Calculated properties

Formula  System  Theory  Remark  Smallest eigenvalue of the on-site force-constant matrix of Te [eV/Å²]  Te self-force constant in the principal direction of intermediate stiffness [eV/Å²]  Te self-force constant along the stiffest principal axis [eV/Å²]
diamond cubic elemental silicon  point defect Te$_{\mathrm{Si}}$, defect charge +1, spin magnetic moment 1 μ$_B$  HSE  from a small supercell, whose images affect the defect strongly  8.9  8.9  9.7